According to r²SCAN on r²SCAN+rVV10 geometries, intact adsorbed GaCl3 on low-cristobalite SiO2 (101) facet terminated by single silanols at 4.9/nm² (adsorbate coverage of 0.61 per nm²) has a shift of the vacuum level by the adsorbate (relative to the adsorbate-free surface) of 0.45 eV.

According to r²SCAN on r²SCAN+rVV10 geometries, intact adsorbed AlMe2(OiPr) on hydroxylated α-Al2O3(0001), with 15.3 bridging OH per nm² (coverage 0.73 per nm²) has a shift of the vacuum level by the adsorbate (relative to the adsorbate-free surface) of 0.72 eV.

According to r²SCAN on r²SCAN+rVV10 geometries, the adsorbed product of the step Si-H* + SiH2(NEt2)2 → Si-SiH2(NEt2)* + HNEt2 on (2×1)-reconstructed Si(100) surface with each dimer atom capped by one H (adsorbate coverage of 0.85 per nm²) (remark: the product may have lower forms) has a shift of the vacuum level by the adsorbate (relative to the adsorbate-free surface) of -0.33 eV.

At the r²SCAN on r²SCAN+rVV10 geometries level, intact adsorbed ZrCp(NMe2)3 on amorphous HfO2 with 6.7 OH per nm² (coverage 0.84 per nm²) (remark: one small patch, and a learned potential made the glass; a bond of the surface opens) shows a shift of the vacuum level by the adsorbate (relative to the adsorbate-free surface) of -0.13 eV.

At the r²SCAN on r²SCAN+rVV10 geometries level, reacted InMe3 (split into In (on N) and 3 × CH3 (on Si)) on bare β-Si3N4(0001) (coverage 0.67 per nm²) (remark: the surface is metastable, as it has a lower form; other products may be lower) shows a shift of the vacuum level by the adsorbate (relative to the adsorbate-free surface) of -0.54 eV.